Simulation summary

Calculations on BaAl2 in Fd-3m with r2SCAN meta-GGA yield an E_f of -0.24 eV atom⁻¹. With r2SCAN meta-GGA, we obtain for PdScH in P4/mmm an E_f of -0.66 eV atom⁻¹. With vdW-DF3-opt2, we obtain for GaGeTe in R-3m an E_f of -0.21 eV atom⁻¹. With r2SCAN+rVV10, we obtain for phenakite-type Be₂GeO₄ an E_f of -2.54 eV atom⁻¹.